First-principles data

Compound; Space group; System; Method; Result; experimental value
ordered Ga0.2Al0.8N; R3m; temperature: 300, grain: 20; DFT (PBEsol); lattice thermal conductivity along c at 300 K by the Boltzmann equation in PBEsol 65.25 W/(m K); -
fluorite-type manganese difluoride; -; -; DFT (r2SCAN); "largest atomic moment 4.37 μB; magnetisation 0.00 T; lead of parallel spins over the best other order -13 meV per magnetic atom"; MnF2 (rutile, P42/mnm): ordered moment = 5 μB (for Mn)
HfZr2N4; C2/m; temperature: 300; Boltzmann equation in r²SCAN; "mean lattice thermal conductivity at 300 K by the Boltzmann equation in r2SCAN 9.31 W/(m K); lattice thermal conductivity in r2SCAN at 300 K in the worst direction 5.96 W/(m K); ratio of the lattice thermal conductivity in r2SCAN at 300 K in the best direction to that in the worst 2.5; mean width of the phonons, as a share of their frequency, in r2SCAN at 300 K 2.0 %; share of the lattice thermal conductivity that is tunnelling between modes at 300 K by the Boltzmann equation in r2SCAN 5.76 %"; -
NiAs-type iron mononitride; P63/mmc; -; hybrid DFT (HSE06); calculated band gap 0.00 eV; -
As2Te2S; R-3m; -; r²SCAN+D4; volume 25.8 Å³ per atom; -
W2Hf2SrK3O12; P-4m2; -; r²SCAN+rVV10, from the Fermi surface; mean plasma frequency 2.71 eV; -
AlYLa2Te6; Cmc21; -; r²SCAN+rVV10; magnetic moment 0.00 μB per atom; -
PdAg2O3; R32; -; DFT (r2SCAN); volume 13.4 Å³ per atom; -